formula; symmetry; method; remark; formation energy [eV atom⁻¹]
CoGe3; P42/mnm; PBE; -; 0.10
Ca2RuO4; Cmce; rSCAN; doubtful: it includes the strain energy of another functional's geometry; -2.41